[PBEsol on HSE06 geometries] wurtzite AlN (space group No. 186), Sc–Li defect pair (Sc_{Al}–Li_{Al}), charge 0, spin 1, about Cs symmetry, nucleus: Al with 4 N at 1.87 to 1.89 Å, 1.89 Å from the atom with the most spin, mean of 2 alike: quadrupole coupling eQVzz/h of ²⁷Al = 2.91 MHz, net spin on the atom (in its Voronoi cell) = 0.001 electrons
[DFT-r2SCAN] wurtzite GaN (space group P63mc), Zn on Ga's site next to Zn on Ga's site, in its lowest form at each charge (remark: not checked against measurements): transition level above valence band (0/-1) = 0.29 eV, pressure coefficient of the transition level's height above the valence band (0/-1) = 3 meV/GPa, pressure coefficient of the transition level's depth below the conduction band (0/-1) = 33 meV/GPa
[DFT-PBEsol] Q³ α-cristobalite SiO₂(101) surface (4.9 SiOH nm⁻²), band of the O-H stretch of hydrogen-bonded OH bonded to Si (one mode per cell) at the reacting site after the step O-H* + HfCl4 → O-HfCl3* + HCl, cell area 1.6 nm² (remark: not checked against measurements; the product may have lower forms; rough, from few k-points): infrared intensity (per cell, summed over both in-plane directions) = 790 km/mol
[LAK on r2SCAN geometries] amorphous InGaZnO_x (In/Ga/Zn molar ratio 1/2/1), Ga atom (bonded to 4 O; to 5 O without the defect; 2.31 Å from the defect) at an O vacancy with one H 2.4 Å away (charge -1; as H on metal; the missing O was bonded to 3 Ga; the metals nearest to the vacant site are Ga at 1.4 Å, Zn at 2.0 Å, Ga at 2.3 Å, Zn at 3.0 Å and Ga at 3.2 Å) (remark: such values missed their lab check; a learned potential made the glass; metals trap two of the electrons, and in HSE06 such forms are almost never as stable as charge +1): quadrupole coupling C_Q of ⁷¹Ga = -27.8 MHz